{"compound": "Ta(CH3)3Cl2(ads) → Ta(CH3)2Cl2(ads) + CH3(ads) on TaSi2(10-12) (Si termination, Si precoverage 11.8 nm⁻²)", "system": "periodic surface cell of 1.53 square nanometres", "method": "harmonic transition-state theory on optB88-vdW//rev-vdW-DF2", "remark": "the same calculation in rev-vdW-DF2 missed its lab check on clean surfaces' barriers; the surface itself rearranges; no saddle, as the path falls straight to the products; may be too fast, as any rise to the separated fragments isn't counted; further bonds break past the saddle", "log10 of the forward rate constant in s⁻¹ (200 °C)": 8.7, "log10 of the forward rate constant in s⁻¹ (300 °C)": 9.1, "log10 of the forward rate constant in s⁻¹ (400 °C)": 9.3, "log10 of the reaction probability per collision from the gas (300 °C)": -1.5}